Simulation summary

We ran r2SCAN meta-GGA on GaAs and found that its hydrostatic piezoelectric coefficient is 0.0 pC/N, its largest piezoelectric shear coefficient is 4.0 pC/N, its largest coupling of a shear thickness vibration is 0.8 % and its sensing figure of a clamped film is 2.01 GV/m.
We ran r2SCAN meta-GGA on PrHfF7 (P2_1, monoclinic) and found that its shear modulus is 27 GPa and its Young's modulus is 68 GPa.
We ran r²SCAN0 on Sr2Ge3O8 (C2/m, monoclinic) and found that its static permittivity is 10.5.
When LaMoN3 (C2/c, monoclinic) is calculated with HSE06 hybrid DFT, the lattice thermal conductivity along a at 300 K by the Boltzmann equation in HSE06 is 2.99 W/(m K), the lattice thermal conductivity along b at 300 K by the Boltzmann equation in HSE06 is 2.57 W/(m K), the lattice thermal conductivity along c at 300 K by the Boltzmann equation in HSE06 is 4.67 W/(m K), the free path beyond which half of the heat is carried at 300 K by the Boltzmann equation in HSE06 is 14.8 nm, the mean lattice thermal conductivity with one isotope of each element at 300 K by the Boltzmann equation in HSE06 is 3.49 W/(m K) and the share of the heat-carrying phonons' scattering that is by four-phonon collisions at 300 K by the Boltzmann equation in HSE06 is 7.0 %.
We ran r2SCAN meta-GGA on Mo2SbS2 (P2_1/m, monoclinic) and found that its density is 6.53 g/cm³, its energy above competing phases is -7 meV/atom, its cohesive energy is 4.55 eV/atom and its states at Fermi level is 0.36 per eV per atom.
When Sc2Zn3 (I4/mmm, tetragonal) is calculated with r2SCAN meta-GGA, the spin polarisation of the current, negative for the minority spin is 0.00 %, the lowest plasma frequency of any direction is 2.79 eV, the highest plasma frequency of any direction is 4.31 eV, the resistivity times mean free path is 17.6 10⁻¹⁶ Ω m², the resistivity times mean free path, along the best axis is 14.9 10⁻¹⁶ Ω m² and the resistivity times mean free path, along the worst axis is 27.5 10⁻¹⁶ Ω m².
We ran r²SCANh on Y2Mo2O7 (Fd-3m, cubic) and found that its net moment is 0.36 μB per atom.
When W2CoB2 (Immm, orthorhombic) is calculated with Eliashberg theory (on r²SCAN's linear response, with PBEsol's spin-orbit correction), the product of λ and the phonons' mean square energy is 543.7 meV² and the logarithmic mean energy of the phonons that couple in r2SCAN, with any correction for spin-orbit coupling is 29.2 meV.
We ran r²SCAN+DMFT at 600 K with a fixed double counting on Ta3Mn2 (P4/mmm, tetragonal) and found that its resistivity's change with a tenth of the assumed scattering rate is 88 %.
When KSb2Se4 (P-1) is calculated with strained cells' levels (r²SCAN, without spin-orbit coupling), the holes' deformation potential is 1.4 eV.
When cristobalite-type BAsO4 (I-4, tetragonal) is calculated with r2SCAN meta-GGA, the density is 3.61 g/cm³ and the energy above competing phases is -58 meV/atom. Experiment gives it a density of 3.64 g/cm³.
When La5Si3O13 (P63/m) is calculated with r²SCAN0, the calculated least direct gap is 1.99 eV, the density is 5.54 g/cm³ and the energy above competing phases is 58 meV/atom.
When LaAu3In4 (P4/mmm, tetragonal) is calculated with r²SCAN+rVV10, the ratio of the second-greatest to the greatest of the three principal plasma energies is 1, the share of sunlight that a flat surface absorbs is 34 % and the plasmonic quality −ε1/ε2 at 300 nm is 0.78.
We ran r2SCAN meta-GGA on Mn3Fe (Immm) and found that its net moment is 0.00 μB per atom.
When Ca(N3)2 (Fddd) is calculated with Boltzmann equation in the hybrid HSE06, the share of the lattice thermal conductivity that is tunnelling between modes at 300 K by the Boltzmann equation in HSE06 is 28.29 %, the ratio of the best direction's lattice thermal conductivity to the worst's at 300 K by the Boltzmann equation in HSE06 is 1.76, the lattice thermal conductivity in HSE06 at 300 K in the worst direction is 1.42 W/(m K), the mean width of the phonons, as a share of their frequency, at 300 K by the Boltzmann equation in HSE06 is 6.24 % and the mean lattice thermal conductivity at 300 K by the Boltzmann equation in HSE06 is 2.11 W/(m K).
We ran r2SCAN meta-GGA on Ta2Fe3Ge (R-3m) and found that its net moment is 0.00 μB per atom.